DFT results

one Sr atom on free-standing pristine monolayer 1T-ZrS2
functional: HSE06+rVV10 on r2SCAN+rVV10 geometries
remark: the same calculation in r2SCAN+rVV10 missed its lab check
E_sheet + E_free atom − E_sheet+atom at the most stable site: 3.74 eV

antipolar Pbca polymorph of HfO2 co-substituted with aluminum (6.25% of metal sites) and scandium (6.25% of metal sites) and compensated by oxygen vacancies (3.12% of oxygen sites), stress-free, one quasi-random Hf28Al2Sc2O62 cell
functional: r2SCAN+rVV10
remark: not checked against measurements
computed energy band gap (counting any defect levels): 4.33 eV

hexagonal YRh3B2 (yttrium rhodium boride) (P6/mmm), r2SCAN structure
functional: r2SCAN+SOC
Fermi velocity averaged over the Fermi surface: 6.16 ×10⁵ m/s

amorphous Ga-Zn oxide (Ga:Zn = 1:5), O atom (bonded to 4 Zn; 3.89 Å from the defect) at interstitial H (charge -1; as H on metal; nearest metals Ga at 1.6 Å, Zn at 2.0 Å, Zn at 2.8 Å, Zn at 2.9 Å and Zn at 3.1 Å)
functional: r2SCAN
remark: not checked against measurements; a learned potential made the glass; usually not the lowest form at this charge; includes a lasting rearrangement of the glass; without the cell's charged background, about 0.2 eV higher per unit of positive charge; with the core hole its sign may differ
initial-state O 1s core-level binding energy shift relative to the O average in the defect-free film: -0.56 eV
ΔEB(O 1s, initial state) with respect to the same site in the defect-free cell: -0.26 eV

In-Ga-Zn oxide (amorphous, 1:3:2 metal atomic ratio), O atom (bonded to 2 Ga and 2 Zn; 3.17 Å from the defect) at an O vacancy (charge 0; the missing O was bonded to 1 In, 1 Ga and 2 Zn; nearest metals Ga at 1.5 Å, Zn at 1.5 Å, Zn at 2.3 Å, In at 2.7 Å and Ga at 3.4 Å)
functional: HSE06 on r2SCAN geometries
remark: such values missed their lab check; a learned potential made the glass; the sign means little, as η is near 1
NQCC C_Q for ¹⁷O: 2.32 MHz

sublimation Ga2(tBu-dad)2H2(s) → Ga2(tBu-dad)2H2(g), molecular crystal, space group P21/c, 2 formula units per primitive cell, an ordered model of a disordered crystal
functional: PBE0-D4//rev-vdW-DF2
remark: the same calculation in rev-vdW-DF2 missed its lab check on differences between like compounds
energy of sublimation in the static-lattice approximation: 115.7 kJ mol⁻¹
ΔH_sub(298 K) estimated as ΔE_static − 2RT: 110.8 kJ mol⁻¹
D4 dispersion contribution to the static sublimation energy: 135.6 kJ mol⁻¹

gaseous WF, name: tungsten monofluoride
functional: PBE0-D3(BJ)//ωB97X-D3(BJ)
remark: not checked against measurements; includes a large, rough spin-orbit shift
vertical ionization energy: 8.32 eV
adiabatic ionization energy: 8.08 eV

Pt(MeCp)Me3 adsorbed on bare Pt(111), coverage 0.94 per nm², intact
functional: r2SCAN+rVV10
remark: this method missed its lab check; partly dissociated, with a bond stretched by over 18%
ΔE_ads (negative means binding): -1.66 eV